Calculations on atomic Si adsorbed on Mo(110) precovered with 16.9 Si per nm² (1.12 nm² cell) with rev-vdW-DF2 (remark: this method missed its lab check on clean surfaces) yield a formation energy (against SiH4(g) and H2(g)) of 0.11 eV and a change in adsorption energy from the clean surface (positive if weaker) of 1.27 eV.
With B2GP-PLYP-D3(BJ)//ωB97X-D3(BJ), we obtain for the gas-phase ion-pair formation e⁻ + NbOCl2 → NbOCl⁺ + Cl⁻ + e⁻ (remark: not checked against measurements) a thermochemical threshold energy at 0 K of 9.18 eV.
Calculations on the Si atom adsorbed on the Si-terminated B20-RhSi(110) surface (ideal cut, lowest-energy termination) with r²SCAN + transition-state theory with r²SCAN vibrations (remark: this method missed its lab check on pure metals' adatoms) yield a log10 of the defect's own diffusion coefficient in cm²/s at 300 °C (across [001]) of -9.5, a log10 of the surface mass-transport diffusivity δD in cm³/s at 100 °C (across [001], stoichiometric crystal) of -31.3, a log10 of the surface mass-transport diffusivity δD in cm³/s at 300 °C (across [001], stoichiometric crystal) of -23.6 and a log10 of the surface mass-transport diffusivity δD in cm³/s at 400 °C (across [001], stoichiometric crystal) of -21.4.
With r²SCAN ΔSCF on r²SCAN+rVV10 geometries, we obtain for a surface O atom (bonded to Si, and to Si of the adsorbate; 0.1 Å above the adsorbate-free surface's top heavy atom) beside the adsorbed product of the step O-H* + SiMe3(NMe2) → O-SiMe3* + HNMe2 on OH-covered 4H-SiC (0001) face (one OH per topmost silicon atom) (coverage 1.02 per nm²) (remark: its lab check passed, but had no case like this; an idealized termination; the product may have lower forms) a core-level O 1s binding energy (from the vacuum level of the adsorbate-free surface, calibrated to one measured line) of 536.20 eV.